First-principles data

nitrided SiO2 layer on (11-20)-oriented 4H-SiC, C on Si's site (charge 0; 6.8 Å into the 4H-SiC from the interface; nearest its centre are C at 0.0 Å, C at 1.6 Å and C at 1.6 Å) in a stack
functional: PBEsol on HSE06 geometries
remark: atoms' shifts narrowly missed their lab check; one small model of the interface
defect-induced C 1s core-level binding energy shift (initial-state approximation, mean of 2 atoms at 1.6 Å from the defect centre): 0.75 eV
defect-induced C 1s core-level binding energy shift (initial-state approximation, mean of 2 atoms at 1.7 Å from the defect centre): 0.73 eV
defect-induced Si 2p core-level binding energy shift (initial-state approximation, mean of 12 atoms at 3.0 Å from the defect centre): 0.00 eV